Task: estimate the ωB97X-D3(BJ) result for gaseous SeH(NEt2) (name: (diethylamido)hydridoselenium).
Answer: Hirshfeld charge on the Se atom 0.05 e, Hirshfeld charge on the lone H on the central Se 0.02 e and Hirshfeld charge on the diethylamido ligand -0.07 e